{"compound": "H-terminated Ge(100)-(2×1) (one H per dimer atom)", "system": "etch step (*Ge)2(*GeH)GeH + HCl(g) → (*Ge)2GeHCl + *GeH2 (HCl breaking the Ge-Ge dimer bond), 1.28 nm² surface cell", "method": "HSE06-D3(BJ)//r2SCAN+rVV10 with a ωB97M-V cluster correction", "remark": "r2SCAN+rVV10 missed its lab check on barriers; a lower path may exist", "intrinsic activation barrier (referenced to the adsorbed reactants) [eV]": 1.61, "ΔETS vs. isolated reactants [eV]": 1.46, "activation energy of the reverse reaction [eV]": 2.07, "effective barrier (largest energy rise from an earlier to a later state along the pathway) [eV]": 1.61}
{"compound": "amorphous SiO2 with 4.1 OH per nm²", "system": "reaction O-H* + Ru(EtCp)(dmpd) → O-Ru(EtCp)* + Hdmpd (Ru(EtCp)(dmpd) = (2,4-dimethylpentadienyl)(ethylcyclopentadienyl)ruthenium), 1.45 nm² cell", "method": "ωB97M-V//r2SCAN+rVV10", "remark": "r2SCAN+rVV10 missed its lab check on barriers; an approximate top, which may be no true saddle; one patch of a glass that a learned potential made; the slab has a lower form", "ΔE‡ (from the adsorbed state) [eV]": 0.87, "saddle-point energy relative to the isolated reactants [eV]": -0.45}
{"compound": "otherwise H-covered Si(001) with a (2×1) reconstruction", "system": "reaction Cl* + H* → HCl(g) (recombinative desorption) with one atom from each of two neighbouring top atoms that aren't dimerised (GeH-Cl and GeH-H), 2.36 nm² surface cell", "method": "ωB97M-V//r2SCAN+rVV10", "remark": "r2SCAN+rVV10 missed its lab check on barriers; a higher saddle may lie on the way; a lower path may exist; the surface rearranged as it relaxed", "E_act [eV]": 1.92, "energy barrier of the reverse surface reaction, from adsorbed products [eV]": 1.59}
{"compound": "hydroxylated monoclinic HfO2(001) with 7.6 bridging OH/nm²", "system": "reaction O-H* + (O)2Hf(NMe2)2* → (O)3Hf(NMe2)* + HNMe2 (later ligand exchange; following O-H* + Hf(NMe2)4 → O-Hf(NMe2)3* + HNMe2 and then O-H* + O-Hf(NMe2)3* → (O)2Hf(NMe2)2* + HNMe2; the grafted Hf is bonded to three O of the surface), 1.06 nm² surface cell", "method": "ωB97M-V//r2SCAN+rVV10", "remark": "r2SCAN+rVV10 missed its lab check on barriers; may be largely strain", "E_act [eV]": 0.91, "energy barrier of the reverse surface reaction, from adsorbed products [eV]": 1.23, "overall activation energy, largest rise from any state to a later one, with desorption included [eV]": 1.23}
{"compound": "HfSiO4 glass", "system": "reaction Si-O + H2O → Si-OH + H-O of one molecule with one Si-O bond, mean from a sample of 3 typical bonds", "method": "rev-vdW-DF2 on r2SCAN+rVV10 geometries", "remark": "barely checked against measurements; a learned potential made the glass; probably about 0.2 eV too low, to judge by coupled cluster on molecules; the search is unsure in glasses with a metal; at some sites the attacked bond doesn't fully break; at some sites it includes the molecule's move from another atom, where it may react more easily", "E_act with respect to the molecule's most favorable state next to the bond [eV]": 1.77}
{"compound": "β-Si3N4(0001) slab capped with 6.0 NH2/nm² and 6.0 NH/nm²", "system": "etch step (*N)2(*NH)Si(CH3) + HF(g) → (*N)2SiF(CH3)···*NH2 (HF adding across the Si-N back bond (to *NH)), 1.50 nm² surface cell", "method": "rev-vdW-DF2//r2SCAN+rVV10", "remark": "r2SCAN+rVV10 missed its lab check on barriers; a higher saddle may lie on the way", "intrinsic activation barrier (referenced to the adsorbed reactants) [eV]": 1.38, "ΔETS vs. isolated reactants [eV]": 0.65, "activation energy of the reverse reaction [eV]": 0.15}
{"compound": "clean germanium (001) surface with a 2×1 reconstruction", "system": "reaction C (adatom) + Ge (top layer) → C (top layer) + Ge (adatom) (an adatom's exchange into the top layer), 2.56 nm² surface cell", "method": "RPBE//r2SCAN+rVV10", "remark": "not checked against measurements", "ΔE‡ (from an intermediate) [eV]": 0.03, "backward barrier from an intermediate [eV]": 1.00, "overall reaction barrier, maximum energy rise from any state to a subsequent state [eV]": 0.18}
{"compound": "bare Mo(110) surface", "system": "reaction HfCp(NMe2)3 → Hf(NMe2)3* + C5H5* (HfCp(NMe2)3 = (cyclopentadienyl)tris(dimethylamido)hafnium), 1.12 nm² supercell", "method": "RPBE//r2SCAN+rVV10", "remark": "r2SCAN+rVV10 missed its lab check on barriers; a higher saddle may lie on the way; crowded by its periodic images; the saddle covers only part of the step", "ΔE‡ (from the adsorbed state) [eV]": 0.80, "saddle-point energy relative to the isolated reactants [eV]": 1.16}
{"compound": "amorphous Al2O3 with 7.2 OH per nm²", "system": "reaction [C5H7O2]* + Ru(EtCp)2 → EtCp* + [C5H7O2]Ru(EtCp)* (Ru(EtCp)2 = bis(ethylcyclopentadienyl)ruthenium) at a full inhibitor layer of acetylacetone (enol) (bound by Hacac + OH* → C5H7O2* + H2O; 3.6 per nm²), 1.11 nm² cell", "method": "ωB97M-V//r2SCAN+rVV10", "remark": "not checked against measurements; a surface atom is drawn up, over an unknown barrier; crowded by its periodic images; from a constrained structure, not a true saddle; one patch of a glass that a learned potential made; the slab has a lower form", "ΔE‡ (from the adsorbed state) [eV]": 4.47}
{"compound": "Ru(0001) with 1.0 Cl per nm² on its terrace", "system": "etch step *RuO + *Cl → RuOCl(g) (the Ru is an adatom, and takes Cl from the terrace), 1.01 nm² cell", "method": "r2SCAN+rVV10", "remark": "not checked against measurements; a higher saddle may lie on the way", "E_act [eV]": 0.48, "transition-state energy relative to the adsorbed products [eV]": 0.47}
{"compound": "H:Si0.5Ge0.5(100)-2×1 (two H per dimer, one on each atom)", "system": "reaction Si-H* + AlMe2(OiPr) → Si-AlMe(OiPr)* + CH4 (ligand exchange on a hydrogen-ended surface), 1.22 nm² surface cell", "method": "ωB97M-V//r2SCAN+rVV10", "remark": "not checked against measurements; one random arrangement of the alloy", "transition-state energy relative to the adsorbed state [eV]": 1.51, "energy of the transition state above the separated reactants [eV]": 0.84, "energy barrier of the reverse surface reaction, from adsorbed products [eV]": 1.86, "overall activation energy, largest rise from any state to a later one, with desorption included [eV]": 1.51}
{"compound": "TiN(111) with θ(O) = 1 at the next N sites and θ(H) = 1/3 on top of the O", "system": "reaction O-H* + MoCl5 → O-MoCl4* + HCl at a full inhibitor layer of trimethoxy(propyl)silane (bound by Si(nPr)(OMe)3 + H* → SiC5H13O2* + CH4O; 1.8 per nm²), 1.62 nm² supercell", "method": "optB88-vdW//r2SCAN+rVV10", "remark": "not checked against measurements; from a constrained structure, not a true saddle; the adsorbed precursor is ionized, so this holds only at about one per cell", "ΔE‡ (from the adsorbed state) [eV]": 0.96}
{"compound": "(000-1)-oriented 4H-SiC with its surface capped by H atoms", "system": "reaction SiH2Cl2(g) + H* → SiH2Cl* + HCl(g) (exchange with a surface group; the two bonds swap partners) at a surface C atom, 0.98 nm² supercell", "method": "HSE06-D3(BJ)//r2SCAN+rVV10 with a CCSD(T) cluster correction", "remark": "not checked against measurements", "transition-state energy above the adsorbed reactants [eV]": 2.65, "ΔETS (vs. separated reactants) [eV]": 2.28, "reverse energy barrier from the product state before desorption [eV]": 2.25, "overall activation energy (maximum energy increase from any state to any later state, including desorption) [eV]": 2.65}
{"compound": "hydroxylated monoclinic ZrO2(-111), with 4.5 bridging OH per nm²", "system": "reaction Si(nPr)(OMe)3 → Si(nPr)(OMe)2* + OMe* (Si(nPr)(OMe)3 = trimethoxy(propyl)silane), 1.33 nm² cell", "method": "optB88-vdW//r2SCAN+rVV10", "remark": "r2SCAN+rVV10 missed its lab check on barriers; includes a rearrangement of the surface", "ΔE‡ (from the adsorbed state) [eV]": 0.59}
{"compound": "P2O5-SiO2 glass with an atomic ratio Si:P of 8:1 (model composition Si32P4O74)", "system": "reaction P=O + NH3 → P(NH2)-OH of one molecule with one P=O bond, for one 1.46 Å bond taken as typical, with the attacked P fourfold coordinated by O at 1.46, 1.55, 1.57 and 1.58 Å and the doubly bonded O 1-fold coordinated by P", "method": "rev-vdW-DF2 on r2SCAN+rVV10 geometries", "remark": "barely checked against measurements; the glass is a bond-switching model; other bonds change too; probably about 0.2 eV too low, to judge by coupled cluster on molecules; includes the molecule's move from another atom, where it may react more easily", "E_act with respect to the molecule's most favorable state next to the bond [eV]": 1.48}
{"compound": "a-Ta2O5 with an OH site density of 4.7 sites/nm²", "system": "reaction C4H12NOSi* + H2O → C4H13NOSi + OH* at a full inhibitor layer of bis(dimethylamino)dimethylsilane (bound by SiMe2(NMe2)2 + H* → SiC4H12N* + C2H7N; 3.1 per nm²), 1.27 nm² supercell", "method": "rev-vdW-DF2//r2SCAN+rVV10", "remark": "r2SCAN+rVV10 missed its lab check on layers' densities and losses; a lower path may exist; one patch of a glass that a learned potential made; the products lie above the transition state; the slab has a lower form", "ΔE‡ (from the adsorbed state) [eV]": 0.65, "saddle-point energy relative to the isolated reactants [eV]": 0.08}